| Crystal | Symmetry | System | Theory | Remark | Result |
|---|---|---|---|---|---|
| ScTi2N2 | Immm | - | PBEsol | without LO-TO splitting | highest zone-center phonon 585 cm-1 |
| NbNiAl2 | No. 123 | Cd_Al defect, substitution level 1/16 | HSE06 | - | substitution energy 1.54 eV |